DFT results

Formula, Symmetry, Case, Theory, Remark, Theoretical bandgap energy [eV]
SrAg2Se2, P-3m1, -, WC, -, 0.36
PbGe5C2, "Pmm2, no. 25", -, HISS+SOC, -, 0.00
NaMoTl2F6, "Fm-3m, no. 225", +2% biaxial strain in the (111) plane, GW (G0W0 from r2SCAN), -, 3.47
Ge7S3Se4, "R3m, no. 160", -, r2SCAN meta-GGA, doubtful: it relaxed to a cell whose proportions differ from the given one's by over 8%, 0.34